r2SCAN+rVV10 gives Sn3O4 in P21/c a lowest optical phonon frequency at Γ (imaginary shown as negative) of 77.16 1/cm. EAM (force field) gives tetragonal ZrTi₂Pd in P4/mmm (remark: doubtful: it relaxed to a cell whose proportions differ from the given one's by over 8%; without LO-TO splitting) a top zone-centre optical mode of 228 1/cm.